First-principles data

Formula	Space group	Method	Remark	ΔE_mix vs. I-4m2 HfTiSi2O8 and I-4m2 HfTiGe2O8 [meV atom⁻¹]
ordered Hf0.5Ti0.5Si0.5Ge0.5O4	I-4m2	HSEsol	doubtful: it includes the strain energy of another functional's geometry	-4.712